Simulation summary

| crystal | symmetry | method | remark | net moment [μB per atom] |
|---|---|---|---|---|
| trigonal Mg2Be4GaAl3N8 | P-3m1, No. 164 | DFT-r2SCAN | - | 0.00 |
| orthorhombic Zr3NiPt2 | Cmcm, No. 63 | DFT-r2SCAN | - | 0.00 |
| tetragonal Ir2Au2Be3 | I4/mmm, No. 139 | DFT-r2SCAN | - | 0.00 |
| orthorhombic Sr6GeAsN2 | Pmn21, No. 31 | DFT-r2SCAN | the magnetic order is undecided | 0.04 |